Computed values

- c-Si, Tc in an interstitial position (Tc_{i}), charge 0, spin 1/2, about D2d symmetry, nucleus: Si with 4 Si at 2.35 to 2.36 Å, 8.17 Å from the atom with the most spin, mean of 8 alike: DD-PBE0 on HSE06 geometries (remark: sensitive to the k-mesh) local spin population from Voronoi analysis 0.004 electrons
- non-crystalline InGaZnO4 formed by cooling at 3 kelvin per picosecond, Zn atom (bonded to 4 O at 1.95 to 2.06 Å), melt-quench model no. 7, without defects: r²SCAN with semicore states (remark: such values missed their lab check; a learned potential made the glass) ⁶⁷Zn quadrupolar coupling constant C_Q 29.4 MHz
- restructured amorphous Al2O3 surface bearing OH groups following uptake of 5.4 HCl per nm², 1.11 nm² slab cell: r²SCAN+rVV10 (remark: a rebuilt layer, which a real surface needn't reach; one patch of a glass that a learned potential made) average Bader charge on added Cl atoms coordinated to 1 Al -0.82 e, mean length of the Cl-Al bonds formed by added Cl with Al coordination number 1 2.183 Å
- amorphous SiO2 with 4.1 OH per nm², surface Si atom (bonded to 3 O, and to N of the adsorbate; 1.7 Å below the adsorbate-free surface's top heavy atom) beside the adsorbed product of the step OH* + aniline → NHPh* + H2O, coverage 0.69 per nm²: r²SCAN+rVV10 (remark: one small patch, and a learned potential made the glass; the surface is metastable, as it has a lower form; the product may have lower forms) length of the shortest silicon–oxygen bond 1.61 Å, d_max(Si–O) 1.65 Å, Si(surface)-N(adsorbate) bond distance 1.71 Å
- *MoF6 → *MoF5 + *F on Mo(110) predosed with hydrogen to 5.3 atoms nm⁻², slab cell with a surface area of 1.12 nm²: optB88-vdW//rev-vdW-DF2 (remark: the same calculation in rev-vdW-DF2 missed its lab check on clean surfaces' barriers; DFT didn't follow the whole path; the saddle is mainly another motion than the bond's breaking; further bonds break past the saddle) activation barrier relative to the adsorbed reactant 0.40 eV
- dissociative attachment process e + WF6 → F + WF5⁻ in the gas phase: r²SCAN-D4//ωB97X-D3(BJ) (remark: not checked against measurements) thermochemical threshold E_th(0 K) 3.29 eV
- gaseous SiMe2(nPr)⁻, singlet, anion of: dimethyl(propyl)silicon: ωB97X-D3(BJ) Hirshfeld charge of the silicon atom -0.16 e, sum of Hirshfeld atomic charges within each CH3 ligand -0.27 e, Hirshfeld charge on the propyl ligand -0.30 e
- dissociation of adsorbed cyclo[CH2CH2CH2CH2CH2CH2] into cyclo[CH2CH2CH2CH2CH2CH]* and H* on W(110): optB88-vdW//rev-vdW-DF2 (remark: not checked against measurements) Δ_rE for separately adsorbed species -0.27 eV
- layered hexagonal (held flat) AlN with In on 16.7% of the cation sites, clamped to the wurtzite phase's (0001) plane at +1% biaxial strain, one quasi-random Al40In8N48 cell: r²SCAN+rVV10 (remark: the same calculation in HSE06 missed its lab check) calculated electronic band gap (counting any defect levels) 2.87 eV
- wurtzite AlN with Sr on 8.33% of the cation sites and Zr on 8.33% of the cation sites, stress-free, one quasi-random Al40Sr4Zr4N48 cell, single domain: PBEsol (remark: not checked against measurements) elastic stiffness coefficient c11 (Voigt notation) 294 GPa, elastic stiffness coefficient c12 (Voigt notation) 129 GPa, elastic stiffness coefficient c13 (Voigt notation) 110 GPa, elastic stiffness coefficient c33 (Voigt notation) 271 GPa, elastic stiffness coefficient c44 (Voigt notation) 86 GPa
- lone Rh adatom on an Sb-doped Rh(111) surface (1/4 of top-layer sites substituted): transition-state theory on r²SCAN+rVV10 with PBEsol's prefactor (remark: not checked against measurements; the slab's magnetism may be an artefact; the added element's arrangement is assumed; only a scale, as the barrier is under 3 kT) hopping rate per path in the easiest direction at 400 °C 1.4e+11 s⁻¹
- gas-phase electron-impact dissociative ionization e + TiF3(NH2) → TiF2(NH2)⁺ + F + 2e: r²SCAN-D4//ωB97X-D3(BJ) (remark: not checked against measurements) thermochemical threshold E_th(0 K) 13.90 eV
- amorphous mixed oxide of indium, gallium and zinc in the atomic proportions 1:3:6, Ga atom (bonded to 4 O at 1.86 to 1.88 Å), melt-quench model no. 4, without defects: LAK on r²SCAN geometries (remark: such values missed their lab check; a learned potential made the glass) C_Q (e²qQ/h) of ⁷¹Ga -8.4 MHz
- [Sn(OH)4(H2O)2](aq) + C2H4O2(aq) = [Sn(C2H3O2)(OH)3(H2O)2](aq) + H2O, ligand, in any protonation state: acetate: DLPNO-CCSD(T)/CBS//B3LYP-D4 plus ωB97M-V/SMD solvation with no outer waters (remark: not checked against measurements, and ωB97M-V/SMD's mean absolute error on binding constants is 8.1 log units) log K_eq at 25 °C 1.8
- 22° asymmetric grain boundary (10 -9 -1 7)/(5 -11 6 7) containing C solute atoms in close-packed hexagonal Ru, lowest-energy configuration found, 3.37 solute atoms/nm²: r²SCAN + Landauer transport (remark: this method missed its lab check on pure metals' clean boundaries) excess specific resistance relative to the clean boundary -0.011 fΩ m², Sharvin-corrected specific resistance 0.651 fΩ m², R̄ (incident from (10 -9 -1 7) grain) 50.3 %, R̄ (incident from (5 -11 6 7) grain) 51.4 %, ballistic Landauer conductance per unit area 0.7812 ×10¹⁵ S/m²
- the aqueous cleavage of the Al-N bond of Al(OH)2(H2O)-NHAl(OH)2(H2O) (a cluster model of AlN) by HF2⁻ with NH4⁺, 3 further explicit waters, etchant at 1 mol/L, its parts already together, a path on which the metal first binds the new group: PBE0-D3(BJ)/SMD//B3LYP-D4 (remark: this method missed its lab check; includes the metal's uptake of water; the metal may hold too few waters; forms with a further bridge, which can be much lower, were left out) relative free energy of the product complex (PC) at 25 °C, with the sum of the isolated reactants set to zero -101.1 kJ/mol